Calculated properties

We ran r2SCAN on monoclinic Y2Fe2CSn2 (C2/m) and found that its near-Fermi-level density of states (DOS, window half-width ≈ 0.4 eV) is 0.553 states/eV per atom.
When Li substituting for Pd in rhombohedral Mg4Pd3 (R-3) (1 in 12) is calculated with r2SCAN (remark: doubtful), the near-Fermi-level density of states (DOS, window half-width ≈ 0.4 eV) is 0.363 states/eV per atom.
When a neutral Ti-on-Zr antisite (site 2 of 2) in trigonal ZrTiN2 (P-3m1) (48-atom cell) is calculated with PBEsol, the near-Fermi-level density of states (DOS, window half-width ≈ 0.4 eV) is 0.376 states/eV per atom.
When a neutral H interstitial in MgGa12 (Im-3) (26-atom cell) is calculated with r2SCAN, the near-Fermi-level density of states (DOS, window half-width ≈ 0.4 eV) is 0.350 states/eV per atom.
When Pt substituting for Ni in CuAl2-type Ta2Ni (I4/mcm) (1 in 8) is calculated with PBEsol, the near-Fermi-level density of states (DOS, window half-width ≈ 0.4 eV) is 0.888 states/eV per atom.
We ran r2SCAN+SOC on Pd substituting for Ir in tetragonal MgMoIr2 (P4/mmm) (1 in 16) and found that its near-Fermi-level density of states (DOS, window half-width ≈ 0.4 eV) is 0.542 states/eV per atom.
We ran optPBE-vdW on Zn substituting for Pt (site 2 of 4) in tetragonal Zr2NbPt9 (P4/mmm) (1 in 18) (remark: doubtful: the average over energy may be far from the value at the Fermi level itself, and can even change the other way) and found that its near-Fermi-level density of states (DOS, window half-width ≈ 0.4 eV) is 0.829 states/eV per atom.
We ran PBEsol on a neutral In-on-Ni antisite (site 1 of 2) in hexagonal Ni6InSb (P-6m2) (24-atom cell) and found that its near-Fermi-level density of states (DOS, window half-width ≈ 0.4 eV) is 0.722 states/eV per atom.
We ran SOGGA on La substituting for Sr in SrCa2Ga2 (I4/mmm) (1 in 5) and found that its near-Fermi-level density of states (DOS, window half-width ≈ 0.4 eV) is 0.907 states/eV per atom.
We ran HSE06 on Al substituting for Sn in cubic La6Sn2NO (Fm-3m) (1 in 8) and found that its near-Fermi-level density of states (DOS, window half-width ≈ 0.4 eV) is 0.564 states/eV per atom.
When orthorhombic CaMg3CuSe5 (Imm2) is calculated with HSE06, the near-Fermi-level density of states (DOS, window half-width ≈ 0.4 eV) is 0.209 states/eV per atom.
We ran r2SCAN-L on cubic Sc2ZnGa (Fm-3m) and found that its near-Fermi-level density of states (DOS, window half-width ≈ 0.4 eV) is 0.627 states/eV per atom.
When a neutral Ge vacancy defect (site 4 of 5) in triclinic Ge5Si5C2 (P1) (24-atom cell) is calculated with HSE06, the near-Fermi-level density of states (DOS, window half-width ≈ 0.4 eV) is 0.153 states/eV per atom.
We ran LDA on W substituting for Zr in hexagonal HfZrN2 (P-6m2) (1 in 9) and found that its near-Fermi-level density of states (DOS, window half-width ≈ 0.4 eV) is 0.278 states/eV per atom.
We ran HSE06 on Si substituting for Al in Ta2AlC MAX phase (P6_3/mmc) (1 in 8) and found that its near-Fermi-level density of states (DOS, window half-width ≈ 0.4 eV) is 0.277 states/eV per atom.
When Ta substituting for Ti in TiV5W2 (I4/mmm) (1 in 4) is calculated with LDA, the near-Fermi-level density of states (DOS, window half-width ≈ 0.4 eV) is 1.388 states/eV per atom.
When hexagonal BaRh2In9 (P6/mmm) is calculated with r2SCAN, the near-Fermi-level density of states (DOS, window half-width ≈ 0.4 eV) is 0.256 states/eV per atom.
When tetragonal SrY2Sn9 (P4/mmm) is calculated with HSE06, the near-Fermi-level density of states (DOS, window half-width ≈ 0.4 eV) is 0.415 states/eV per atom.
We ran r2SCAN on orthorhombic HfMo11Ge4 (Immm) (close pair) and found that its near-Fermi-level density of states (DOS, window half-width ≈ 0.4 eV) is 0.466 states/eV per atom.
When a neutral Sn-on-S antisite (next to 1 Nb and 2 Sn) in monoclinic SnHfNb2S8 (P2/m) (24-atom cell) is calculated with HSE06+D3(BJ), the near-Fermi-level density of states (DOS, window half-width ≈ 0.4 eV) is 0.249 states/eV per atom.
We ran HSE06 on a neutral Sc vacancy defect in tetragonal ScRhCu2 (P4/mmm) (32-atom cell) and found that its near-Fermi-level density of states (DOS, window half-width ≈ 0.4 eV) is 0.182 states/eV per atom.
We ran TM on cubic TaRu2Fe (Fm-3m) and found that its near-Fermi-level density of states (DOS, window half-width ≈ 0.4 eV) is 0.618 states/eV per atom, its spin polarization near E_F is -28.10 % and its maximum atom-resolved spin moment is 3.247 Bohr magnetons.
When a neutral Cu-on-Sr antisite in tetragonal SrCu3O4 (P4/mmm) (32-atom cell) is calculated with r2SCAN (remark: doubtful: the cells may be in different spin or electronic states, so their differences needn't come from the stated change), the near-Fermi-level density of states (DOS, window half-width ≈ 0.4 eV) is 0.182 states/eV per atom, the spin polarization near E_F is 23.91 %, the net spin magnetization integrated over the cell is 4.769 Bohr magnetons and the maximum atom-resolved spin moment is 0.624 Bohr magnetons.
When B2 RuAl (Pm-3m) is calculated with HISS, the near-Fermi-level density of states (DOS, window half-width ≈ 0.4 eV) is 0.561 states/eV per atom.
When orthorhombic SnSi5CGe5 (Pmm2) is calculated with r2SCAN, the near-Fermi-level density of states (DOS, window half-width ≈ 0.4 eV) is 0.103 states/eV per atom.
We ran r2SCAN on Sb substituting for Rh in L12 TaRh3 (Pm-3m) (1 in 24) and found that its near-Fermi-level density of states (DOS, window half-width ≈ 0.4 eV) is 0.496 states/eV per atom.
We ran PBEsol on S substituting for O (3-fold site) in orthorhombic CaCuO2 (Cmcm) (1 in 16) and found that its near-Fermi-level density of states (DOS, window half-width ≈ 0.4 eV) is 0.166 states/eV per atom.
When monoclinic La4GaSb (C2/c) is calculated with r2SCAN+D4, the near-Fermi-level density of states (DOS, window half-width ≈ 0.4 eV) is 0.988 states/eV per atom.
When Ta substituting for Hf in tetragonal HfNbZn2 (P4/mmm) (1 in 8) is calculated with LDA, the near-Fermi-level density of states (DOS, window half-width ≈ 0.4 eV) is 0.647 states/eV per atom.
We ran r2SCAN on Sc substituting for Y in YPd5Sn (P4/mmm) (25% Sc) and found that its near-Fermi-level density of states (DOS, window half-width ≈ 0.4 eV) is 0.207 states/eV per atom.
We ran HSE06 on Al substituting for Ni in monoclinic MgNiSi3 (C2/m) (1 in 10) and found that its near-Fermi-level density of states (DOS, window half-width ≈ 0.4 eV) is 0.200 states/eV per atom.
We ran HSE06 on Ag substituting for Ir (6-fold site) in cubic Mn4Ir7Ge6 (Im-3m) (1 in 14) (remark: not the ground state) and found that its near-Fermi-level density of states (DOS, window half-width ≈ 0.4 eV) is 0.237 states/eV per atom, its spin polarization near E_F is 30.75 %, its net spin magnetization integrated over the cell is 39.6 Bohr magnetons and its maximum atom-resolved spin moment is 4.502 Bohr magnetons.